First-principles data

[r2SCAN+rVV10] monoclinic La₆AlSe₅ (C2/m): number of 4p electrons per selenium atom in filled states = 4.5, E_F-referenced center of mass of the occupied Se 4p partial DOS = -4.21 eV